crystal & space group & system & functional & remark & result \\
\hline
Co5Ni2Ga & Amm2 & neutral Ni-on-Co antisite (site 1 of 3), 32-atom cell & DFT (r2SCAN) & - & mean radial shift ⟨Δr⟩ of the defect's first neighbours (negative if inward) -0.002 Å; max. displacement of host atoms 0.020 Å \\
Ti4Nb4Rh intermetallic & I4/mmm, no. 139 & - & PET-MAD-S 1.6 (machine-learned potential) & - & lowest zone-center optical phonon frequency (negative if imaginary) 53.15 1/cm \\
aluminum nitride & R3m, no. 160 & phosphorus at the nitrogen position (P_N) (site 2 of 5), 1 out of 35 & PET-OMat-S (machine-learned potential) & - & ΔE_sub 4.0 eV \\
strontium niobium aluminum oxide Sr3NbAl2O9 & P-3m1, no. 164 & neutral strontium-on-aluminum antisite (Sr_Al), supercell of 45 atoms & hybrid DFT (HSE06) & - & density of states within about 0.4 eV of the Fermi energy 0.253 states/eV per atom \\
strontium titanium aluminum oxide Sr3Ti2AlO9 & P-3m1, no. 164 & neutral oxygen vacancy (V_O) (next to 1 Al and 1 Ti), supercell of 45 atoms & WC & - & density of states within about 0.4 eV of the Fermi energy 0.252 states/eV per atom \\
LaAgAl4Ge2 & R-3m & (10-10) surface, 6.1 Å film & mBEEF & - & work function 4.1 eV \\
niobium iron germanide NbFeGe & Pnma, no. 62 & (010) surface, 3.8 Å thick film & DFT (r2SCAN) & - & density of states within about 0.2 eV of the Fermi energy 0.750 states/eV per atom \\
tantalum niobium vanadium nitride Ta4NbVN6 & P-6, no. 174 & neutral vanadium-on-tantalum antisite (site 3 of 3), 36-atom supercell, referenced to the pure elements & DFT (PBEsol) & - & defect formation energy 0.8 eV \\
hafnium zirconium selenide Hf3Zr2Se10 & C2/m, no. 12 & isolated sheet, 1-layer-thick film & rVV10 & - & ΔE_f -1.2 eV per atom \\
IrIn2 & Fm-3m & (110) surface, 11.2 Å film & v2-sregTM & - & work function 4.4 eV \\
gallium antimonide(100) surface & I-4m2, no. 119 & 10.9 Å thick film & DFT (r2SCAN) & - & surface energy 0.3 J/m^2 \\
WFe2Al & P4/mmm & (110) surface, 4.0 Å film & DFT (r2SCAN) & - & work function 4.5 eV \\
AlAuCuInTe4 & C2, no. 5 & - & LC-ωPBE & - & atomic volume 29 Å³ per atom \\
V4AlSe8 & F-43m & (001) surface, 5.0 Å film & DFT (r2SCAN) & doubtful: the cell's symmetry or starting geometry may have kept it from a lower structure & density of states within about 0.2 eV of the Fermi energy 0.324 states/eV per atom \\
TlCuZrSe3 & Cmcm & (110) surface, 11.0 Å film & HLE16 & - & theoretical bandgap 1.1 eV \\
scandium vanadium aluminum oxide ScV2AlO6 & R3, no. 146 & - & PBEsol+DMFT & - & largest local d moment surviving at long times in the paramagnet 1.926 Bohr magnetons; highest instantaneous on-site magnetic moment of the d electrons 2.144 Bohr magnetons \\